First-principles data

crystal, symmetry, system, theory, remark, result
PdAl2, Fm-3m, "Pb substituting for Pd, 1 in 16", HSE06, -, substitution energy 2.77 eV
orthorhombic GaPd4La, Cmmm, -, PBEsol, -, density of states within about 0.4 eV of the Fermi level 0.348 states/eV per atom
tetragonal RuNiBaGe2, I-4m2, -, HSE06, -, density of states within about 0.4 eV of the Fermi level 0.247 states/eV per atom
Zr6RuIn, R-3, -, HISS, -, density of states within about 0.4 eV of the Fermi level 0.715 states/eV per atom
tetragonal CuNb2, P4/nmm, "(001)-oriented surface, 9.0 Å thick", HSE06, -, work function 3.45 eV
hexagonal dinickel silicide (Ni2Si), P-62m, "In substitutional on Si (In_Si) (11-fold site), site fraction 1/9", vdW-DF-cx, "doubtful: the average over energy may be far from the value at the Fermi level itself, and can even change the other way", density of states within about 0.4 eV of the Fermi level 0.402 states/eV per atom
trigonal Zn2CaSrSi2, P-3m1, "(11-20)-oriented surface, 8.4 Å thick", HISS, -, computed smallest direct gap 1.038 eV
orthorhombic In2ZnSe2S2, Cmm2, -, v2-sregTM, -, hole mass (harmonic mean over directions) 0.379 m_e
orthorhombic HfZn2O4, Pbam, -, SevenNet-0 (machine-learned potential), -, volume 12.1 Å³ per atom
tetragonal GaAuPt6, P4/mmm, "Ag substitutional on Au (Ag_Au), site fraction 1/4", PBEsol, -, density of states within about 0.4 eV of the Fermi level 0.848 states/eV per atom
tetragonal AlZr4As, P4/mcc, "neutral interstitial N (N_i), supercell size: 24 atoms, reference: pure elements", LDA, doubtful: it includes the strain energy of another functional's geometry, formation energy -2.79 eV
rhombohedral Rh4BaSO7, R-3m, two solute atoms far from each other, HSE06, doubtful: it includes the strain energy of another functional's geometry, interaction energy of the pair (negative for attraction) -0.055 eV
Sr4Zn3Ga, Pmm2, -, r2SCAN, -, density of states within about 0.4 eV of the Fermi level 0.762 states/eV per atom
LiFeTi2O6, R3, -, HSE06, not the ground state, formation energy -2.70 eV per atom
orthorhombic AlIn4AsSb4, Imm2, "(100)-oriented surface, 9.0 Å thick", vdW-DF, -, electron affinity 3.82 eV
trigonal Fe3CoMn2, P-3m1, -, rSCAN, -, density of states within about 0.4 eV of the Fermi level 0.689 states/eV per atom; spin polarisation near the Fermi level -50.29 %; largest spin moment on one atom 3.182 μB
NbPd7, Fmmm, -, PBEsol, doubtful, density of states within about 0.4 eV of the Fermi level 0.694 states/eV per atom
rhombohedral BiInCs2I6, R-3, -, LDA, -, mean electron effective mass 0.18 electron masses
vanadium aluminum carbide MAX phase, -, "Pd substitutional on Al (Pd_Al), site fraction 1/8", OFR2, doubtful: it includes the strain energy of another functional's geometry, substitution energy 0.35 eV
C1b RhMnSb, -, -, LDA, -, density of states within about 0.2 eV of the Fermi level 0.648 states/eV per atom; mean Fermi velocity 3.889 10⁵ m/s; spin polarisation near the Fermi level 27.34 %; largest spin moment on one atom 3.293 μB
Ga5NiIr6, -, "slab cut parallel to the (001) plane, ~13 Å slab cut parallel to {110} of the cubic parent structure, with In occupying the outermost Ga sites", LDA, -, net magnetic moment 0.00 μB per atom
orthorhombic PtCo5Mn6, Immm, -, HISS, -, computed band gap 0.00 eV
Ti4BiN2S, P-6m2, "(11-20) surface, 4.8 Å film", r2SCAN, -, work function 3.79 eV
TaNbFe2B2, Amm2, "C substituting for B (site 1 of 2), 1 in 10", PBEsol, -, density of states within about 0.4 eV of the Fermi level 0.423 states/eV per atom; spin polarisation near the Fermi level -12.90 %; net spin moment of the cell 19.23 μB; largest spin moment on one atom 2.144 μB